Calculated properties

## HfO2 in the tetragonal P42/nmc structure with Sc replacing 18.8% of the cations, charge-balanced by vacancies on 4.69% of the O sites, stress-free, one quasi-random Hf26Sc6O61 cell
r²SCAN+rVV10 results
remark: the tetragonal cell is distorted, and is tetragonal only on average; nearer to cubic than to tetragonal
volume per cation: 32.57 Å^3

## wurtzite Al0.67Sc0.33N with 8.33% Ga on the cation sublattice, (0001) film at +1% biaxial strain, one quasi-random Al28Sc16Ga4N48 cell, lowest unconstrained path found for polarization reversal in 48 formula units
r²SCAN+rVV10 results
volume per cation at the transition state: 23.37 Å^3
axial ratio c/a at the transition state: 1.504
calculated energy band gap (at the transition state): 3.14 eV

## polar orthorhombic (Pca21) ZrO2 with Ca on 3.12% of the cation sites and compensating vacancies on 1.56% of the O sites, (001) film at +3% biaxial strain, one quasi-random Zr31CaO63 cell, uniform polarization reversal with the polar and spacer layers swapping roles
r²SCAN+rVV10 results
volume per cation at the transition state: 35.65 Å^3
calculated energy band gap (at the transition state): 3.91 eV

## ZrO2 (Pca2₁) doped with Ce at 6.25% of the cation sublattice, (111) film at -1% biaxial strain, one quasi-random Zr30Ce2O64 cell
r²SCAN+rVV10 results
volume per cation: 34.02 Å^3
average polar anion displacement relative to the fluorite structure: 0.283 angstrom
mean of the two in-plane normal stresses (positive in tension): -3.6 GPa

## polar orthorhombic (Pca21) HfO2 with Ti on 6.25% of the cation sites, (111) film at 0% biaxial strain, one quasi-random Hf30Ti2O64 cell, uniform polarization reversal with oxygen crossing the cation planes, through Pbcm
r²SCAN+rVV10 results
volume per cation at the transition state: 32.25 Å^3
calculated energy band gap (at the transition state): 3.52 eV

## rock salt Ga0.75Sc0.25N with Gd on 4.17% of the cation sites, stress-free, one quasi-random Ga34Sc12Gd2N48 cell
r²SCAN+rVV10 results
volume per cation: 20.31 Å^3

## wurtzite polymorph of GaN, stress-free, uniform polarization reversal through the layered hexagonal structure
r²SCAN+rVV10 results
volume per cation at the transition state: 22.22 Å^3
axial ratio c/a at the transition state: 1.428
calculated energy band gap (at the transition state): 1.92 eV

## P21/c ZrO2, clamped to the polar phase's (111) plane at -1% biaxial strain, in its own lowest orientation
r²SCAN+rVV10 results
remark: the monoclinic phase is strongly distorted
volume per cation: 35.21 Å^3
mean of the two in-plane normal stresses (positive in tension): 0.3 GPa

## polar orthorhombic (Pca21) HfO2 with Mg on 3.12% of the cation sites and compensating vacancies on 1.56% of the O sites, (001) film at -1% biaxial strain, one quasi-random Hf31MgO63 cell, uniform polarization reversal with oxygen crossing the cation planes, through Pbcm
r²SCAN+rVV10 results
volume per cation at the transition state: 32.17 Å^3
calculated energy band gap (at the transition state): 4.01 eV

## Pca2_1 Hf0.5Zr0.5O2:Al with 6.25% Al on the cation sublattice and 1.56% compensating plus 3.12% uncompensated V_O on the O sublattice, stress-free, one quasi-random Hf15Zr15Al2O61 cell
r²SCAN+rVV10 results
volume per cation: 32.89 Å^3
average polar anion displacement relative to the fluorite structure: 0.263 angstrom

## ZrO2:Bi (Pca2₁, 18.8% cation-site substitution, 4.69% of O sites vacant for charge balance), stress-free, one quasi-random Zr26Bi6O61 cell
r²SCAN+rVV10 results
remark: a more distorted form of the stress-free polar phase is lower
volume per cation: 35.53 Å^3
average polar anion displacement relative to the fluorite structure: 0.248 angstrom

## P21/c HfO2, clamped to the polar phase's (111) plane at -2% biaxial strain, in its own lowest orientation
r²SCAN+rVV10 results
remark: the monoclinic phase is strongly distorted
volume per cation: 34.14 Å^3
mean of the two in-plane normal stresses (positive in tension): -3.7 GPa

## layered hexagonal (held flat) Al0.67Sc0.33N with Mg on 4.17% of the cation sites and O on 4.17% of the anion sites, stress-free, one quasi-random Al30Sc16Mg2N46O2 cell
r²SCAN+rVV10 results
volume per cation: 21.94 Å^3
c/a: 1.253

## HfO2 in the tetragonal P42/nmc structure with La replacing 12.5% of the cations, charge-balanced by vacancies on 3.12% of the O sites, clamped to the polar phase's (001) plane at -2% biaxial strain, in its own lowest orientation, one quasi-random Hf28La4O62 cell
r²SCAN+rVV10 results
remark: the tetragonal cell is distorted, and is tetragonal only on average
volume per cation: 33.84 Å^3
mean of the two in-plane normal stresses (positive in tension): -4.7 GPa

## antipolar orthorhombic (Pbca) Hf0.5Zr0.5O2 with La on 6.25% of the cation sites and compensating vacancies on 1.56% of the O sites, clamped to the polar phase's (001) plane at +1% biaxial strain, in its own lowest orientation, one quasi-random Hf15Zr15La2O63 cell
r²SCAN+rVV10 results
volume per cation: 34.17 Å^3
mean of the two in-plane normal stresses (positive in tension): 2.7 GPa

## wurtzite GaN with 58.3% Sc on the cation sublattice, stress-free, one quasi-random Sc28Ga20N48 cell, uniform polarization reversal through the layered hexagonal structure
r²SCAN+rVV10 results
volume per cation at the transition state: 24.59 Å^3
axial ratio c/a at the transition state: 1.267
calculated energy band gap (at the transition state): 1.70 eV